We ran DFT (PBEsol) on diffusion of fluorine along the Σ3 (111)[1-10] symmetrical tilt grain boundary in face-centered cubic rhodium (remark: the same calculation in r2SCAN missed its lab check) and found that its segregation energy from the energetically most favorable site in bulk rhodium (negative if exothermic) is -0.17 eV.